C14H9F5N2O2 (space group P21, No. 4) was studied in r²SCAN+rVV10, where its conduction-band effective mass along b equals 3.4 m0.
Within r²SCAN+U, Mn2Na4O5 (space group Fddd, No. 70) is found to have an electron effective mass m_e* along the a direction of 0.82 m0, a c-axis electron effective mass of 10 m0 and a conduction-band effective mass along b of 44 m0.
Within r²SCAN+rVV10, AuH6NaSi (space group P1, No. 1) is found to have an effective electron mass at 24° to the [10−1] direction of 0.24 m0, an effective electron mass at 4° to the [1−11] direction of 1.3 m0 and a conduction-band effective mass 20° off the ac-plane normal of 1.4 m0.
Cr2Fe3MnO24P6 (space group P1, No. 1) was studied in r²SCAN+U, where its effective electron mass at 7° to the [1−11] direction equals 6.8 m0 and its effective electron mass at 10° to the [11−1] direction equals 7.2 m0.
Mg3TeSe2 (space group Cc) was studied in r²SCAN+rVV10, where its m_e* (12° from [100]) equals 0.21 m0, its conduction-band effective mass along b equals 0.21 m0 and its electron effective mass at 12° from c* equals 0.21 m0.
dolomite-type B2O6SnSr (space group R-3, No. 148) was studied in r2SCAN, where its m_e* in the ab plane equals 0.55 m0 and its c-axis electron effective mass equals 1.1 m0.
monoclinic Li2O3Zr (space group C2/c, No. 15) was studied in r2SCAN, where its electron effective mass at 31° from c* equals 0.53 m0, its conduction-band effective mass along b equals 0.67 m0 and its m_e* (31° from [100]) equals 2.5 m0.
Within r²SCAN+U, CrF6Li4 (space group P21/c, No. 14) is found to have an electron effective mass m_e* along the a direction of 10 m0 and a conduction-band effective mass along b of 10 m0.
Within r²SCAN+rVV10, C13H12N2O4 (space group P21, No. 4) is found to have an electron effective mass m_e* along the a direction of 1.9 m0 and a conduction-band effective mass along b of 20 m0.
Within r²SCAN+rVV10, C6H10CuN8O6 (space group P-1, No. 2) is found to have a conduction-band effective mass at 17° to the b direction of 22 m0, an electron effective mass at 13° from c* of 39 m0 and an effective mass of conduction electrons along a direction inclined 15° to the reciprocal lattice vector a* of 45 m0.
K2O4W (space group C2/m, No. 12) was studied in r2SCAN, where its conduction-band effective mass along b equals 0.54 m0, its effective mass of conduction electrons along a direction inclined 7° to the reciprocal lattice vector a* equals 0.61 m0 and its electron effective mass at 7° from the c axis equals 0.74 m0.
K3NaTe4 (space group Immm, No. 71) was studied in r²SCAN+rVV10, where its conduction-band effective mass along b equals 0.091 m0 and its electron effective mass m_e* along the a direction equals 3.2 m0.
Within r²SCAN+rVV10, At2HLa (space group P63/mmc, No. 194) is found to have a m_e* in the ab plane of 1.4 m0 and a c-axis electron effective mass of 1.1 m0.
Within r2SCAN, BaCO3 (space group C2/m, No. 12) is found to have a conduction-band effective mass along b of 0.55 m0, an electron effective mass at 7° from c* of 0.79 m0 and a m_e* (7° from [100]) of 2.4 m0.
Within r2SCAN, Li4US4 (space group C2/m) is found to have a conduction-band effective mass along b of 5.6 m0 and an effective mass of conduction electrons along a direction inclined 11° to the reciprocal lattice vector a* of 16 m0.
Within r²SCAN+rVV10, Cl2HfS2 (space group C2/m, No. 12) is found to have an effective electron mass at 3° to the [101] direction of 1.1 m0, an effective mass of electrons in the [10−1] direction of 2.5 m0 and a conduction-band effective mass along b of 3.2 m0.
BaBr6LiSc (space group P-31c, No. 163) was studied in r²SCAN+rVV10, where its m_e* in the ab plane equals 16 m0 and its c-axis electron effective mass equals 12 m0.
Within r²SCAN+U, Li3Mg2O6U (space group C2/m, No. 12) is found to have a conduction-band effective mass along b of 8.6 m0, a m_e* (8° from [100]) of 10 m0 and an electron effective mass at 8° from c* of 27 m0.
C9H12N2O5 (space group P21, No. 4) was studied in r²SCAN+rVV10, where its conduction-band effective mass along b equals 1.9 m0 and its electron effective mass m_e* along the a direction equals 4.8 m0.
Ac2Cl2Si (space group P-3m1, No. 164) was studied in r²SCAN+rVV10, where its m_e* in the ab plane equals 0.34 m0 and its c-axis electron effective mass equals 0.57 m0.
Within r2SCAN, CaO3Sr2 (space group Fddd, No. 70) is found to have a conduction-band effective mass along b of 0.53 m0, an electron effective mass m_e* along the a direction of 0.54 m0 and a c-axis electron effective mass of 0.55 m0.
Within r2SCAN, O4Y2Zn (space group C2/m, No. 12) is found to have an electron effective mass at 11° from the c axis of 0.57 m0, a conduction-band effective mass along b of 0.58 m0 and an effective mass of conduction electrons along a direction inclined 11° to the reciprocal lattice vector a* of 0.64 m0.
Within r²SCAN+U, Zn2CrWO6 (space group P21/c) is found to have an electron effective mass at 16° from the c axis of 0.49 m0, a conduction-band effective mass along b of 1.9 m0 and an effective mass of conduction electrons along a direction inclined 16° to the reciprocal lattice vector a* of 3.0 m0.
Rb3TlV2Cl9 (space group C2/m) was studied in r²SCAN+U+rVV10, where its effective electron mass at 19° to the [101] direction equals 16 m0.
Within r²SCAN+rVV10, ISeTb (space group Pmmn, No. 59) is found to have an electron effective mass m_e* along the a direction of 0.46 m0, a c-axis electron effective mass of 1.2 m0 and a conduction-band effective mass along b of 1.5 m0.
BaS3V (space group Cc, No. 9) was studied in r2SCAN, where its conduction-band effective mass along b equals 2.1 m0, its effective electron mass at 9° to the [10−1] direction equals 4.5 m0 and its effective electron mass at 18° to the [101] direction equals 5.6 m0.
wolframite-type MnMoO4 was studied in r²SCAN+U, where its conduction-band effective mass along b equals 1.5 m0, its electron effective mass at 12° from c* equals 3.7 m0 and its m_e* (12° from [100]) equals 8.3 m0.
Within r2SCAN, BaO3Sn2 (space group C2, No. 5) is found to have a conduction-band effective mass along b of 0.73 m0, an electron effective mass at 15° from the c axis of 0.83 m0 and an effective mass of conduction electrons along a direction inclined 15° to the reciprocal lattice vector a* of 2.1 m0.
Within r2SCAN, LaPt2Sn2Ta (space group Pmn21, No. 31) is found to have an electron effective mass m_e* along the a direction of 0.73 m0, a c-axis electron effective mass of 0.76 m0 and a conduction-band effective mass along b of 0.89 m0.
Zn2SnSe4 (space group P-42m) was studied in r²SCAN+rVV10, where its m_e* in the ab plane equals 0.18 m0 and its c-axis electron effective mass equals 0.17 m0.
Within r2SCAN, KBiHg2F8 (space group Pmmm) is found to have an electron effective mass m_e* along the a direction of 0.74 m0, a c-axis electron effective mass of 0.75 m0 and a conduction-band effective mass along b of 4.5 m0.
Within r2SCAN, Ca2InNbO6 (space group P21/c) is found to have an electron effective mass at 14° from the c axis of 0.82 m0, a conduction-band effective mass along b of 0.97 m0 and an effective mass of conduction electrons along a direction inclined 14° to the reciprocal lattice vector a* of 1.6 m0.